1. ordered PbZr0.5Ti0.5O3 [R3m], Ag at the Ti position: DFT-HSE06 (remark: a charge may not be stable) zero-phonon line for electron capture in charge state -2 2.63 eV, Franck–Condon shift for electron capture at charge -2 1.52 eV, average phonon energy for electron capture in charge state -2 55 meV, classical electron capture barrier for charge state -2 0.21 eV, luminescence band maximum for radiative capture of an electron by the defect with charge -2 1.12 eV, full width at half maximum of the emission band at room temperature for electron capture at charge -2 0.77 eV
2. CN4Si2 [Aea2], Re at the C position: DFT-HSE06 (remark: a charge may not be stable) zero-phonon line for electron capture in charge state 0 3.25 eV, Franck–Condon shift for electron capture at charge 0 0.87 eV, average phonon energy for electron capture in charge state 0 101 meV, classical electron capture barrier for charge state 0 1.62 eV, luminescence band maximum for radiative capture of an electron by the defect with charge 0 2.38 eV, full width at half maximum of the emission band at room temperature for electron capture at charge 0 0.71 eV